First-principles data

Formula	Symmetry	Case	Functional	Remark	N↑ − N↓ in the atom's Voronoi cell [electrons]
diamond cubic Si	#227	substitutional Zn neighboring substitutional Ge, charge -1, spin 1/2, about Cs symmetry, nucleus: Si with 4 Si at 2.35 to 2.36 Å, 3.81 Å from the atom with the most spin	r²SCAN on HSE06 geometries	sensitive to the k-mesh	0.032
4H-SiC	-	Si vacancy neighboring C-site O, 4H polytype, charge 0, spin 1, on the hexagonal site of C and the quasi-cubic site of Si, about Cs symmetry, nucleus: Si with 4 C at 1.82 to 1.90 Å, 1.82 Å from the atom with the most spin, mean of 2 alike, the lower in isotropic coupling's size of 2 such	DD-PBE0 on HSE06 geometries	-	0.009